{"compound": "PdPbI₆", "space_group": "R3̄m", "system": "+1.5% biaxial strain in (0001), no Poisson relaxation", "method": "r2SCAN-L", "energy relative to the unstrained cell [meV/atom]": 0.927, "mean in-plane stress, positive in tension [GPa]": 0.263}